DFT results

amorphous ternary oxide containing gallium and zinc in a mole ratio of 1 to 1, Zn atom (bonded to 4 O; 3.44 Å from the defect) at an O vacancy holding two H (charge +2; as one H on metal and a hydroxyl; the missing O was bonded to 2 Ga and 1 Zn; nearest metals Ga at 1.5 Å, Zn at 2.4 Å, Ga at 2.5 Å, Zn at 3.1 Å and Zn at 3.3 Å); HSE06 on r²SCAN geometries (remark: such values missed their lab check; a learned potential made the glass; the sign means little, as η is near 1); ⁶⁷Zn NMR quadrupolar coupling parameter C_Q: 26.1 MHz
gas-phase ion-pair formation e⁻ + V(NtBu)I3 → V(NtBu)I2⁺ + I⁻ + e⁻; r²SCAN-D4//ωB97X-D3(BJ) (remark: not checked against measurements); thermodynamic threshold energy at 0 K: 7.33 eV
the gas-phase ligand exchange Nb(C2H5)F4 + Zn(C2H5)2 → Nb(C2H5)2F3 + Zn(C2H5)F; PBE0-D3(BJ)//ωB97X-D3(BJ) (remark: not checked against measurements); heat of reaction ΔH at 298 K: 42.8 kJ/mol
Q³ α-cristobalite SiO2(101) surface (4.9 SiOH nm⁻²), band of the bend of OH bonded to Si (mixed with the Si-O stretch of OH bonded to Si; motion of the slab's own bonds; one mode per cell) at the reacting site before the step O-H* + SiH2I2 → O-SiH2I* + HI, cell covering 1.6 square nanometres; r²SCAN+rVV10 (remark: not checked against measurements); per-cell infrared absorption intensity for light polarized normal to the surface: 2.2 km/mol
C-type yttrium oxide, Zr_Y-Al_Y associate, charge 0, spin 1/2, on the Y site with 6 O at a mean 2.28 Å and the Y site with 6 O at a mean 2.28 Å, about C1 symmetry, nucleus: Zr with 6 O at 2.01 to 2.23 Å, part of the defect, 6.01 Å from the atom with the most spin; HSE06 (remark: hardly checked against measurements for such a metal; the isotropic part lacks core polarization); axial hyperfine parameter b of ⁹¹Zr (defined by A∥ = a + 2b): -0.03 MHz
gas-phase reaction SiH(CH3)3 + HBr → SiHBr(CH3)2 + CH4; transition-state theory with Eckart tunneling on PBE0-D3(BJ)//ωB97X-D3(BJ) (remark: the same calculation in ωB97M-V missed its lab check on rates); log10 of the high-pressure-limit rate constant (cm³ molecule⁻¹ s⁻¹) at 100 °C: -30.7; log10 of the high-pressure-limit rate constant (cm³ molecule⁻¹ s⁻¹) at 200 °C: -26.9; log10 of the high-pressure-limit rate constant (cm³ molecule⁻¹ s⁻¹) at 300 °C: -24.5; log10 of the high-pressure-limit rate constant (cm³ molecule⁻¹ s⁻¹) at 400 °C: -22.7
formation of PtO(CH3)2(CO)2 and N2 from Pt(CH3)2(CO)2 and N2O by gas-phase O-atom transfer; transition-state theory with Eckart tunneling on r²SCAN-D4//ωB97X-D3(BJ) (remark: the same calculation in ωB97M-V missed its lab check on rates; a far lower saddle may exist); log10 of the high-pressure-limit rate constant (cm³ molecule⁻¹ s⁻¹) at 100 °C: -43.6; log10 of the high-pressure-limit rate constant (cm³ molecule⁻¹ s⁻¹) at 200 °C: -37.0; log10 of the high-pressure-limit rate constant (cm³ molecule⁻¹ s⁻¹) at 300 °C: -32.8; log10 of the high-pressure-limit rate constant (cm³ molecule⁻¹ s⁻¹) at 400 °C: -29.7
Pb-alloyed BaTiO3 perovskite with 2 Pb on the Ba sublattice per 8 formula units, single quasirandom supercell with Cm symmetry at zero stress; PBEsol (remark: not checked against measurements); lowest Γ-point optical phonon frequency (40-atom cell, no LO-TO splitting): 50 1/cm; ω_max(Γ) (optical modes, 40-atom cell, no LO-TO splitting): 776 1/cm
zincblende Al0.67Sc0.33N containing substitutional Si (8.33 at.%, cation basis) and C (8.33 at.%, anion basis), relaxed lattice parameters and positions (zero stress), one Al28Sc16Si4C4N44 SQS, no configurational averaging; PBEsol (remark: not checked against measurements); cell length a: 4.530 angstrom
non-crystalline In–Ga–Zn oxide with [In]:[Ga]:[Zn] = 3:1:1, In atom (neighbours O at 2.12, 2.17, 2.19, 2.21 and 2.40 Å; H at 1.91 Å; nearest metal In at 3.12 Å; 1.91 Å from the defect) at an O vacancy holding two H (charge 0; as two H on metals; the missing O was bonded to 3 In and 1 Zn; nearest metals In at 2.1 Å, In at 2.1 Å, Zn at 2.3 Å, In at 2.5 Å and Zn at 2.9 Å); HSE06 ΔSCF on r²SCAN geometries (remark: not checked against measurements; a learned potential made the glass); In 3d core-level binding energy shift relative to the In average in the defect-free film: -0.01 eV
hafnium oxide (Pca2_1, no. 29), Si_Hf-F_O associate, charge 0, spin 1/2, on the O site with 3 Hf at a mean 2.10 Å, about C1 symmetry, nucleus: F with 2 Hf at 2.07 to 2.17 Å, part of the defect, 2.63 Å from the atom with the most spin; r²SCAN on HSE06 geometries (remark: this charge is never the stable one; the electron may be partly the host's own; in a test radical the isotropic part was over 25% off the all-electron value); ¹⁹F isotropic hyperfine interaction A_iso: 253 MHz; ¹⁹F dipolar hyperfine coupling T (A∥ = A_iso + 2T): 30.4 MHz
gas-phase reaction Nb(CH3)3Cl2 + HCOOH → Nb(HCOO)(CH3)2Cl2 + CH4; ωB97X-D3(BJ); S(products) − S(reactants) at 298 K and 1 bar: -41.3 J/(mol K); change in zero-point energy on reaction: 4.1 kJ/mol
θ-TaN(0001), with a full layer of NH in the places of the next N, surface N atom (bonded to 3 Ta, and to Si of the adsorbate; 0.1 Å above the adsorbate-free surface's top heavy atom) beside the adsorbed product of the step N-H* + SiMe3(NMe2) → N-SiMe3* + HNMe2, adsorbed at an areal density of 1.12/nm²; RPBE ΔSCF on r²SCAN+rVV10 geometries (remark: its lab check passed, but had no case like this; an idealized termination; the program warned about the relaxation's electronic state; the slab is probably too thin, so it may be 0.4 eV off; the product may have lower forms); N 1s core-level binding energy relative to EF (calibrated against one experimental peak): 396.22 eV; ΔEB(N 1s) relative to the substrate line: -1.80 eV
SiH3SiH2 adsorbed on Si-terminated Mo3Si(110) precovered with 4.4 Cl per nm², 1.35 nm² of surface per periodic cell; RPBE//rev-vdW-DF2 (remark: the same calculation in rev-vdW-DF2 missed its lab check on clean surfaces; the layer rearranges into a higher form than its reference, and a lower one may exist; an adsorbate has partly split; an adsorbed state may be short-lived); formation energy ΔEf with respect to gaseous SiH4 and H2: -1.09 eV; adsorption energy difference from the bare surface (positive if weaker): -0.02 eV
amorphous ternary oxide containing indium and zinc in a mole ratio of 5 to 1, O atom (neighbours In at 2.05 Å (which has 5 O), In at 2.08 Å (5 O), In at 2.09 Å (5 O)), defect-free, melt-quenched sample 4; r²SCAN (remark: not checked against measurements; a learned potential made the glass); initial-state O 1s binding energy relative to the average for oxygen in the defect-free film: 0.06 eV
glassy Ga2O3, Ga atom (with a share of the trapped electrons; neighbours O at 1.87, 1.89 and 1.92 Å; nearest metal Ga at 2.46 Å; 1.53 Å from the defect) at an O vacancy (charge 0; the missing O was bonded to 3 Ga; nearest metals Ga at 1.4 Å, Ga at 1.5 Å, Ga at 2.8 Å, Ga at 3.2 Å and Ga at 3.3 Å); LAK ΔSCF on r²SCAN geometries (remark: not checked against measurements; a learned potential made the glass); Ga 2p core-level binding energy shift relative to the Ga average in the defect-free film: -0.58 eV